Simulation summary

Formula, System, Method, Remark, Total electron-impact ionization cross section at 10 eV [Å²], Total electron-impact ionization cross section at 12 eV [Å²], Total electron-impact ionization cross section at 15 eV [Å²], Total electron-impact ionization cross section at 20 eV [Å²], Total electron-impact ionization cross section at 30 eV [Å²], Total electron-impact ionization cross section at 50 eV [Å²]
gaseous SbH2(SiH3), name: dihydrido(silyl)antimony, binary-encounter-Bethe (BEB) theory on Hartree-Fock orbitals with an ωB97M-V threshold, not checked against measurements, 0.206, 0.883, 2.56, 5.20, 8.41, 10.1
gaseous AsMe2(iPr), name: isopropyldimethylarsine, binary-encounter-Bethe (BEB) theory on Hartree-Fock orbitals with an ωB97M-V threshold, not checked against measurements, 0.444, 1.13, 2.73, 6.80, 12.7, 17.3
gaseous SiMe3(NHMe), name: trimethyl(methylamino)silane, binary-encounter-Bethe (BEB) theory on Hartree-Fock orbitals with an ωB97M-V threshold, not checked against measurements, 0.241, 0.628, 1.91, 5.83, 11.5, 16.2
gaseous HfEtCl3, name: trichloro(ethyl)hafnium, binary-encounter-Bethe (BEB) theory on Hartree-Fock orbitals with an ωB97M-V threshold, not checked against measurements; Hartree-Fock's electronic state may differ from DFT's, 0.00452, 0.272, 1.74, 6.23, 12.2, 17.0
gaseous MgMe(OH), name: hydroxo(methyl)magnesium, binary-encounter-Bethe (BEB) theory on Hartree-Fock orbitals with an ωB97M-V threshold, not checked against measurements, 0.0271, 0.366, 1.32, 3.13, 5.49, 7.30
gaseous MoClBr2, name: dibromochloromolybdenum, binary-encounter-Bethe (BEB) theory on Hartree-Fock orbitals with an ωB97M-V threshold, not checked against measurements; Hartree-Fock's electronic state may differ from DFT's, 0.0729, 0.326, 2.26, 6.15, 10.8, 14.1
gaseous GeBrI, name: bromoiodogermylene, binary-encounter-Bethe (BEB) theory on Hartree-Fock orbitals with an ωB97M-V threshold, not checked against measurements, 0.148, 1.26, 3.82, 7.20, 10.9, 12.9
gaseous CuCl(thf), name: chloro(tetrahydrofuran)copper, binary-encounter-Bethe (BEB) theory on Hartree-Fock orbitals with an ωB97M-V threshold, not checked against measurements; its ionization threshold is unsure; Hartree-Fock's electronic state may differ from DFT's, 0.397, 1.13, 2.42, 5.36, 10.3, 15.1
gaseous PH2I, name: iodophosphine, binary-encounter-Bethe (BEB) theory on Hartree-Fock orbitals with an ωB97M-V threshold, not checked against measurements, 0.155, 1.05, 2.75, 5.28, 8.11, 9.71
gaseous CuH(vtms), name: hydrido(vinyltrimethylsilane)copper, binary-encounter-Bethe (BEB) theory on Hartree-Fock orbitals with an ωB97M-V threshold, not checked against measurements; its ionization threshold is unsure; Hartree-Fock's electronic state may differ from DFT's, 0.348, 0.783, 2.06, 5.79, 11.6, 16.9
gaseous TaCl4(NEtMe), name: tetrachloro(ethylmethylamido)tantalum, binary-encounter-Bethe (BEB) theory on Hartree-Fock orbitals with an ωB97M-V threshold, not checked against measurements; Hartree-Fock's electronic state may differ from DFT's, 0.0375, 0.353, 2.45, 8.30, 16.6, 23.7
gaseous Sn(OMe)2, name: dimethoxotin, binary-encounter-Bethe (BEB) theory on Hartree-Fock orbitals with an ωB97M-V threshold, not checked against measurements, 0.101, 0.546, 1.77, 4.30, 8.20, 11.5